Calculated properties

* Si substituting for Cu at the coincidence interface of Al-terminated θ-CuAl2(001) with O-terminated α-quartz SiO2(0001), most stable site, one solute atom per 1.08 nm², matched at 3:5 surface cells, rotated by 15°, SiO2 strained by 3.5% and -0.4%: r2SCAN (remark: an idealized interface, with no sites tried inside the SiO2; the partner has distorted) distance from the Si solute to the nearest Cu atom 2.32 Å, distance from the Si solute to the nearest Al atom 2.48 Å, distance from the Si solute to the nearest O atom 3.16 Å, silicon solute atomic volume from Voronoi analysis 15.2 Å3